Simulation summary

When Pb₃ZrHf₂O₉ [Cm] is calculated with GGA-PBEsol (remark: doubtful), the a-axis lattice constant is 10.26 angstrom.

We ran PW91 on the (010) In₃PAsSb surface [Cm] (4.4 Å film) and found that its VBM depth below vacuum is 5.06 eV.

We ran SevenNet-l3i5 (machine-learned potential) on the (010) surface of Ga5P4As [Cm] (3.9 Å film) and found that its specific surface energy is 0.55 J m-2.

When the (112̄0) Sc₂InAlN₄ surface [P3m1] (8.7 Å film) is calculated with HSEsol, the calculated VBM–CBM gap is 2.41 eV.

When a neutral O self-interstitial in zinc(II) oxide (ZnO) [Imm2] (under -4.5% of biaxial strain in the (110) plane, 32-atom cell) is calculated with GGA-PBEsol, the maximum host-atom displacement Δr_max is 0.593 angstrom.

We ran HSE06@PBE on zirconium(IV) sulfide (ZrS₂) [P6₃mc] and found that its calculated Eg^dir is 2.606 eV.

When the (11-20) surface of InGaAsBi [R3m] (11.0 Å film) is calculated with r²SCAN, the VBM depth below vacuum is 4.55 eV.

We ran GGA-PBEsol on CoNi [Fd3̄m] and found that its volume per atom is 10.4 Å³ per atom.

When a Mn-for-Co substitution in CoAl₃ [P4/mmm] (1 in 8) is calculated with r2SCAN+rVV10, the density of states within about 0.4 eV of the Fermi energy is 0.431 states/eV per atom, the spin polarization around the Fermi energy is -4.64 %, the total spin moment per cell is 2.219 μ_B and the maximum atom-resolved spin moment is 2.826 μ_B.

We ran MACE-MPA-0 (machine-learned potential) on MnFe2Co2Ni7 [P2/m] and found that its GH is 99.01 GPa, its Hill-averaged Young's modulus is 253.7 GPa, its frequency of the highest optical mode at Γ in the computed cell is 265.9 cm-1, its energy relative to the composition-weighted average of Mn₃Co₂Ni₇ and Fe₃Co₂Ni₇ in their P2/m forms is 4.284 meV/atom, its Poisson's ratio from the Hill-averaged bulk and shear moduli is 0.281 and its vL (polycrystal) is 6.170 km s⁻¹.

We ran DFT-LDA on the neutral Mg vacancy (next to 3 Ge and 9 Mg) in Mg₅Ge [R32] (24-atom cell) and found that its density of states within about 0.4 eV of the Fermi energy is 0.404 states/eV per atom.

When the (010) TiTaWMo surface [Cmm2] (9.1 Å film) is calculated with DFT-LDA, the specific surface energy is 2.79 J m-2.

We ran GGA-PBE on the (010) AuCuIn₈ surface [C222] (6.0 Å film) and found that its ⟨dNN⟩ is 2.810 angstrom, its separation of the film's two opposite outermost atomic planes is 3.065 angstrom and its separation of the closest pair of atoms is 2.800 angstrom.

We ran DFT-LDA on the (101̄1) OsPt₄ surface [R3̄m] (7.1 Å film) and found that its electron work function is 5.85 eV.

When the (112̄0) MgHgSeTe surface [R3m] (6.7 Å film) is calculated with SevenNet-0 (machine-learned potential), the specific surface energy is 0.24 J m-2.

We ran SevenNet-l3i5+D3(BJ) (machine-learned potential) on HfZrGeSiO₈ [Pm] and found that its GH is 107.9 GPa, its Hill-averaged Young's modulus is 279.4 GPa, its frequency of the highest optical mode at Γ in the computed cell is 844.2 cm-1, its Poisson's ratio from the Hill-averaged bulk and shear moduli is 0.295, its vL (polycrystal) is 7.595 km s⁻¹ and its vt (polycrystal) is 4.096 km s⁻¹.